Computed values

According to optB88-vdW//rev-vdW-DF2, adsorbed SiH3 on Ni–Si-terminated NiSi(010) (lattice constants ordered b < a < c) (remark: the same calculation in rev-vdW-DF2 missed its lab check; a pose with a barely broken bond is lower; some starts fell apart, so it may be short-lived) has a formation energy relative to SiH4(g) and H2(g) of -0.80 eV. According to HSE06, the chlorine-on-oxygen substitutional defect in amorphous indium-gallium-zinc oxide (In:Ga:Zn molar ratio of 1:2:1) (at an O site originally bonded to Ga at 1.84 Å, Zn at 1.88 Å, Ga at 1.88 Å, Fermi level at the conduction band minimum, against ½Cl2 and ½O2) (remark: a learned potential made the glass; not checked against measurements; one site in one model; may include the glass's own relaxation; the ion has left its site, so it's more like an interstitial near a neutral vacancy; includes a lasting rearrangement of the glass) has a charged-state formation energy (q = -1) of 4.02 eV. According to optB88-vdW//rev-vdW-DF2, CH3C(CH)O on the mixed aluminum/rhodium-terminated RhAl (110) surface (remark: the same calculation in rev-vdW-DF2 missed its lab check) has an E_form (ref. CH4(g), H2O(g), H2(g)) of 2.44 eV. At the optB88-vdW//rev-vdW-DF2 level, CH3CH2C(O)CCHCCHCH* on Mo(110) (remark: the same calculation in rev-vdW-DF2 missed its lab check) shows an E_form (ref. CH4(g), H2O(g), H2(g)) of 4.89 eV. According to RPBE//rev-vdW-DF2, CH3CCHCCH3 on the mixed aluminum/scandium-terminated Al3Sc (111) surface (remark: the same calculation in rev-vdW-DF2 missed its lab check) has a formation energy relative to CH4(g) and H2(g) of 5.67 eV. According to DD-PBE0, (O2)_i in amorphous In–Ga–Zn–O (In:Ga:Zn = 2:1:1) (referenced to O2 gas with the Fermi level at the bottom of the conduction band, in the configuration beside a void that for defect charge 0 is triplet O2, one oxygen atom bonded to no metal and the other to zinc at 2.49 Å) (remark: a learned potential made the glass; not checked against measurements, and a related check on crystals missed; without dispersion; one site in one model) has a charged-state formation energy (q = 0) of 1.26 eV, a charged-state formation energy (q = -1) of 0.27 eV and a charged-state formation energy (q = -2) of -0.32 eV. According to HSE06, (O2)_i in amorphous In–Ga–Zn–O (In:Ga:Zn = 3:2:1) (void-edge site that at charge 0 holds triplet O2 bound end-on to In, O–In = 2.50 Å, distal O not bonded to a metal, Fermi energy at the conduction band bottom, O2 gas as reference) (remark: a learned potential made the glass; not checked against measurements, and a related check on crystals missed; without dispersion; one site in one model) has a charged-state formation energy (q = 0) of 1.73 eV, a charged-state formation energy (q = -1) of 0.62 eV and a charged-state formation energy (q = -2) of 0.18 eV. At the rev-vdW-DF2 level, Ru(CH3NC(CH3)NCH2)(Me-amd) adsorbed on Ru(0001) (Me-amd: N,N'-dimethylacetamidinate) (remark: this method missed its lab check) shows a ΔE_form (ref. Ru(s), CH4(g), NH3(g), H2(g)) of 6.67 eV. According to r²SCAN+rVV10//rev-vdW-DF2, Mo(NH3)Cl adsorbed on the Mo/N-terminated (001) surface of β-Mo2N (remark: the same calculation in rev-vdW-DF2 missed its lab check) has a ΔE_form (ref. Mo(s), HCl(g), NH3(g), H2(g)) of -1.74 eV. According to r²SCAN+rVV10//rev-vdW-DF2, MoBr2 on Si-terminated tetragonal MoSi2(112) (remark: the same calculation in rev-vdW-DF2 missed its lab check) has a ΔEf (vs. Mo(s), HBr(g), H2(g)) of -3.44 eV. At the r²SCAN+rVV10//rev-vdW-DF2 level, atomic C adsorbed on N/Ti-terminated TiN(100) (remark: the same calculation in rev-vdW-DF2 missed its lab check) shows a formation energy relative to CH4(g) and H2(g) of 3.34 eV. According to r²SCAN+rVV10//rev-vdW-DF2, Ta(HF)NF adsorbed on the N-terminated (10-11) surface of ε-TaN (remark: the same calculation in rev-vdW-DF2 missed its lab check) has a ΔE_form (ref. Ta(s), HF(g), NH3(g), H2(g)) of -3.95 eV. At the optB88-vdW//rev-vdW-DF2 level, CNH* on Rh(111) (remark: the same calculation in rev-vdW-DF2 missed its lab check) shows an E_form (ref. CH4(g), NH3(g), H2(g)) of 1.48 eV. According to HISS, F_i in amorphous InGaZnO4 with a low mass density of 5.24 g/cm³ (site where it relaxes to a fluoride ion in charge state -1, F coordinated to two Zn atoms at 1.96 and 1.98 Å, EF at the CBM, relative to ½F2) (remark: a learned potential made the glass; not checked against measurements; one site in one model) has a charged-state formation energy (q = -1) of -4.19 eV. At the HISS level, interstitial hydrogen near the interfaces of a HfO2/SiO2 bilayer dielectric on Si(001) (0.2 Å into the amorphous SiO2 from interface 1, the upper (001) face of Si against SiO2, bonded to 2 Si at charge +1, bonded to 1 Si at charge -1, Fermi level at the VBM of Si, against H2 molecules) (remark: one site in one model; not checked against measurements) shows a ΔHf (q = 0) of 1.16 eV and a ΔHf (q = -1) of 2.15 eV. According to r²SCAN+rVV10//rev-vdW-DF2, adsorbed SiBrI on Si–Ti-terminated C54-TiSi2(131) (lattice constants ordered a < b < c) (remark: the same calculation in rev-vdW-DF2 missed its lab check; a bond is so stretched that an adsorbate may be little more than its pieces; some starts fell apart, so it may be short-lived) has a reaction energy of formation from gaseous HBr, SiH4, HI and H2 of -4.10 eV. At the HISS level, the fluorine-on-oxygen substitutional defect in amorphous indium-gallium-zinc oxide (In:Ga:Zn molar ratio of 3:1:1) (four-coordinate oxygen site, bonds before substitution 1.96, 2.06 and 2.14 Å to Zn and 2.08 Å to In, εF at the CBM, ½F2 and ½O2 as references) (remark: a learned potential made the glass; not checked against measurements; one site in one model) shows a charged-state formation energy (q = +1) of -1.21 eV. According to r2SCAN, substitutional F on the O site in amorphous Ga-Zn-O (Ga:Zn = 2:1) (for EF at the conduction band minimum and ½F2 and ½O2 reservoirs, at the oxygen site formerly bound to gallium at 1.84, 1.86 and 1.89 Å) (remark: a learned potential made the glass; not checked against measurements; one site in one model; includes a lasting rearrangement of the glass) has a charged-state formation energy (q = -1) of 1.52 eV. At the RPBE//rev-vdW-DF2 level, CH3N(CH2)CH2 adsorbed on Pt(111) (remark: the same calculation in rev-vdW-DF2 missed its lab check) shows an E_form (ref. CH4(g), NH3(g), H2(g)) of 3.63 eV. According to HISS, interstitial H near the interface of Al2O3 on As-terminated In0.5Ga0.5As(001) (5.0 Å into the amorphous Al2O3 from interface 1, the upper As-terminated (001) face of In0.5Ga0.5As against Al2O3, bonded to 1 O at charge +1, bonded to 2 Al at charge -1, Fermi level at the VBM of In0.5Ga0.5As, against H2 molecules) (remark: one site in one model; not checked against measurements) has a ΔHf (q = +1) of 0.50 eV. At the DD-PBE0 level, an interstitial O2 molecule in amorphous In-Zn oxide (In:Zn = 2:1) (at a site beside a void where it rests at charge 0 as a triplet O2 molecule, with O bonded to Zn at 2.20 Å, and O bonded to Zn at 2.22 Å, Fermi level at the conduction band minimum, against O2 gas) (remark: a learned potential made the glass; not checked against measurements, and a related check on crystals missed; without dispersion; one site in one model) shows a charged-state formation energy (q = 0) of 1.45 eV and a charged-state formation energy (q = -2) of -0.65 eV. At the RPBE//rev-vdW-DF2 level, Ir(C2H4)2Cp adsorbed on Ir(211) (remark: the same calculation in rev-vdW-DF2 missed its lab check; some starts fell apart, so it may be short-lived) shows a formation energy (against Ir(C2H4)2Cp(g)) of -0.91 eV and a ΔEf (vs. Ir(s), CH4(g), H2(g)) of 10.78 eV. According to RPBE//rev-vdW-DF2, Al(CH3CH(CH3)O)(CH3) adsorbed on Al-terminated Al3Ti(110) (remark: the same calculation in rev-vdW-DF2 missed its lab check) has a ΔE_form (ref. Al(s), CH4(g), H2O(g), H2(g)) of 1.67 eV. According to r2SCAN, an interstitially incorporated N2 molecule in amorphous indium-gallium oxide (In:Ga molar ratio of 1:2) (relative to N2 gas with EF at the conduction band minimum, for a void-adjacent site whose q = 0 configuration is molecular N2 with neither N metal-bound) (remark: a learned potential made the glass; not checked against measurements; without dispersion; one site in one model) has a charged-state formation energy (q = 0) of 1.21 eV.